First-principles data

With r²SCAN, we obtain for ordered Ta0.5Nb0.5N [P-62m] a cell volume per atom of 10.8 Å³/atom. Calculations on La2Ir2Au [P2/m] with PBEsol yield a cell volume per atom of 22.8 Å³/atom. With PET-OMAD-S (machine-learned potential), we obtain for ScPd6Ge2 [P-62m] a cell volume per atom of 15.1 Å³/atom. Calculations on ScNi2P2 [I4/mmm] with r2SCAN+rVV10 yield a cell volume per atom of 12.8 Å³/atom.